Compound  Space group  Case  Functional  Remark  Result
zirconium disulphide  Pca2$_{1}$  -  GGA-PBE  doubtful: it includes the strain energy of another functional's geometry  relative total energy (P21/c phase taken as zero) 41.80 meV atom⁻¹
InLa$_{6}$Mg  P4/mmm  -  PET-OMAD-S (machine-learned potential)  -  bulk modulus B$_{0}$ 34 GPa
ordered Sn$_{0.2}$Si$_{0.8}$C  R3m  -  MACE-MPA-0 (machine-learned potential)  -  bulk modulus B$_{0}$ 190 GPa
niobium(II) sulfide  P-6m2  -  MS2  -  enthalpy of formation -0.99 eV per atom
HoNi4Ge12  Im-3  -  GGA-PBE  -  lattice parameter along the a axis 8.385 Å
rhombohedral bismuth triselenide  -  +3% biaxial strain in the (0001) plane  GFN1-xTB (tight binding)  -  E$_{strain}$ 10.37 meV atom⁻¹; ⟨σ$_{∥}$⟩ (tension positive) 2.140 GPa
CoCu  P3m1  -0.5% biaxial strain in the (0001) plane  GGA-PBE  -  ε$_{⊥}$ (normal to the (0001) plane) 0.302 %
Al$_{2}$LuYO$_{6}$  P-3m1  -  HSE06@PBE  -  calculated minimum vertical band gap 5.939 eV
Ga$_{2}$Co$_{6}$Mn$_{3}$Ge  P-3m1  -  GGA-PBE  doubtful  enthalpy of formation -0.25 eV per atom
MgHg4S5  I-4  -3% uniaxial strain along [110]  r²SCAN  -  unit cell dimension c 5.983 Å; mass density 6.503 g/cm^3; average distance from each atom to its closest neighbor 2.503 Å; shortest S–neighbor distance in the first coordination shell 2.441 Å; longest S–X distance (X = first-shell neighbor) 2.580 Å; average strain perpendicular to the loading direction 1.213 %
WRuC$_{2}$  P3m1  -  PET-MAD-S 1.6 (machine-learned potential)  -  elastic tensor component C$_{44}$ 2.24 GPa; Poisson's ratio (Voigt–Reuss–Hill average) 0.469
In2GaAs3  I-4m2  -1.2% biaxial strain in the (001) plane  GGA-PBEsol  -  lowest zone-center optical phonon frequency (negative if imaginary) 47.78 cm-1